Calculated properties

According to r2SCAN meta-GGA, triclinic Al6 Ba16 Cu1 Nb1 S40 Sb8 in P1 has an electronic part of the relative permittivity at the r²SCAN level of 5.80.
At the r2SCAN meta-GGA level, rhombohedral As1 Dy1 O1 Zn1 in R3̄m shows an electronic part of the relative permittivity at the r²SCAN level of 8.27.